SrPt2Zn3 (P6/mmm, hexagonal), substitutional lanthanum impurity at the strontium site, 1-in-6 replacement; r²SCAN; lattice parameter along the a axis 5.558 Å; c 4.105 Å; average bond length at the dopant site (18 nearest neighbors) 3.355 Å; lattice volume change on a per-atom basis -0.197 %
(110) CoNiAs surface (F-43m, cubic), 3.8 Å thick; HSE03; E_vac − E_F 4.6 eV
(10-10) NpIrSn surface (P-62m, hexagonal), 12.6 Å thick; optPBE-vdW (remark: doubtful: it includes the strain energy of another functional's geometry); surface energy 1.4 J m-2
Sn2GeS2Se4 (C2/m), sheet, 2 layers; r2SCAN+D3(BJ); VBM depth below vacuum 6.2 eV
Au2Ag7 (P-62m, hexagonal), substitutional platinum impurity at the silver site (11-fold site), 1-in-21 replacement; optB88-vdW (remark: doubtful: it includes the strain energy of another functional's geometry); substitution energy -0.1 eV
MnNi5 (Cmmm, orthorhombic); vdW-DF-cx; electronic density of states near the Fermi level (within about 0.2 eV) 1.244 states/eV per atom; spin polarization near E_F -24.29 %; highest spin magnetic moment among all atomic sites 2.998 Bohr magnetons
(100) Ba2HgAsBi surface (Cmc2_1, orthorhombic), 7.2 Å thick; HSE; conduction band minimum below the vacuum level 2.6 eV
SnGeSe4 (C2/c, monoclinic), two-dimensional (2D) nanosheet, 2L; HSE06+D3; cleavage energy E_cl 0.2 J m-2